| Compound | Space group | Case | Functional | Remark | Result |
|---|---|---|---|---|---|
| an O vacancy near the interface of amorphous SiO2 on β-Ga2O3(-201) | - | 3.0 Å into the amorphous SiO2 from interface 1, at a site bonded to 2 Si, Fermi level at the VBM of β-Ga2O3, against O2 molecules | HISS | one site in one model; not converged with the cell's size; not checked against measurements | formation energy (charge +2) -1.34 eV |
| TiSi$_2$O$_6$ with an amorphous structure | - | one CO2 molecule, at one cell's bottleneck, in a ring of 1 Ti, 7 Si and 8 O atoms, centred 1.98 Å from the nearest atom of the undisturbed glass, closest contact C to O 2.42 Å, at the transition state | r2SCAN+rVV10 | a learned potential made the glass; for the intact gas, which may also react with the glass | harmonic wavenumber of the guest with the glass held still (7th highest mode) 220 cm-1; harmonic wavenumber of the guest with the glass held still (8th highest mode) 200 cm-1 |
| wurtzite GaN | P63mc | Be on Ga's site next to Be on Ga's site, charge -1, Cs symmetry, atom: the defect's Be with the longer distance to its nearest N, with 4 N as neighbours | r²SCAN | - | single-atom (Einstein) wavenumber (stiffest axis, with all other atoms held) 584 cm-1; single-atom (Einstein) wavenumber (middle axis, with all other atoms held) 556 cm-1; single-atom (Einstein) wavenumber (softest axis, with all other atoms held) 495 cm-1 |
| amorphous Y2Si2O7 | - | one Ne atom, at one cell's lowest site, centred 2.5 Å from the nearest atom of the undisturbed glass, closest contact Ne to O 2.59 Å | r2SCAN+rVV10 | not checked against measurements; a learned potential made the glass | solution energy (from the free gas, negative if bound) 0.00 eV; zero-point correction to the solution energy 0.03 eV |
| a single Pt adatom on Ir(100) | - | - | r2SCAN+rVV10 | this method missed its lab check on barriers | hopping diffusion barrier in the easiest direction 1.048 eV; barrier for exchange with a surface atom 1.049 eV |
| P42/nmc tetragonal HfO$_2$, Gd on 6.25% of cation sites, compensating O vacancies on 1.56% of O sites | - | clamped to the polar phase's (001) plane at +3% biaxial strain, in its own lowest orientation, one quasi-random Hf30Gd2O63 cell | r2SCAN+rVV10 | the tetragonal cell is distorted, and is tetragonal only on average | mean bond length of Gd 2.369 Å |
| Sn5 adsorbed on single-layer 1T-HfS$_2$ | - | unreacted with the surface | GGA-PBEsol | the same calculation in r2SCAN+rVV10 missed its lab check | energy of the heaped or upright form less the flat-lying form 0.24 eV |
| dimerized Ge(100)-(2×1) slab with one Ge–SH and one Ge–H bond per dimer (all Ge–SH on the same side of the row) | - | band of the antisymmetric C-H stretch of CH3 bonded to Si (6 modes per cell) at the reacting site after the step S-H* + SiMe3(NMe2) → S-SiMe3* + HNMe2, 1.3 nm² cell | r2SCAN+rVV10 | not checked against measurements; the product may have lower forms | infrared intensity (per cell, field normal to the surface) 15 km/mol |
| gaseous Si2F6 | - | name: hexafluorodisilane | binary-encounter-Bethe (BEB) theory on G0W0 levels//ωB97X-D3(BJ) | not checked against measurements | electron-impact ionization rate coefficient (Maxwellian electrons, kT = 2 eV) 2.2e-17 m³/s; electron-impact ionization rate coefficient (Maxwellian electrons, kT = 3 eV) 3.9e-16 m³/s; electron-impact ionization rate coefficient (Maxwellian electrons, kT = 5 eV) 4.9e-15 m³/s; electron-impact ionization rate coefficient (Maxwellian electrons, kT = 10 eV) 4.2e-14 m³/s |
| gas-phase reaction e + Zr(GeH$_3$)Cl$_3$ → GeH$_3$⁺ + ZrCl$_3$ + 2e | - | - | CCSD(T)//ωB97X-D3(BJ) | not checked against measurements | thermochemical threshold energy at 0 K 10.34 eV |
| amorphous In-Ga-Zn oxide (In:Ga:Zn = 2:3:1) | - | In atom (bonded to 5 O; 3.14 Å from the defect) at an O vacancy holding two H (charge 0; as two H on metals; the missing O was bonded to 2 In and 1 Ga; nearest metals Ga at 1.8 Å, In at 2.1 Å, In at 2.5 Å, Ga at 3.0 Å and Zn at 3.0 Å) | r²SCAN | such values missed their lab check, which had only other elements; a learned potential made the glass | quadrupole coupling C_Q of ¹¹⁵In -224 MHz; field-gradient asymmetry η 0.81 |
| outward diffusion of H at the Si-terminated PtSi(011) surface | - | axes b < a < c, the most weakly bound atom of an adsorbed layer of 10.1 H atoms/nm² (8 per cell), with the others left on the surface, from its most stable site 2.37 to 4.73 Å deep to that up to 2.37 Å deep, no tunneling | r2SCAN+rVV10 + harmonic transition-state theory on rescaled rev-vdW-DF2 geometries and vibrations | not checked against measurements | log10 of the rate constant in s⁻¹ (200 °C) 9.9; log10 of the rate constant in s⁻¹ (300 °C) 10.4; log10 of the rate constant in s⁻¹ (400 °C) 10.8 |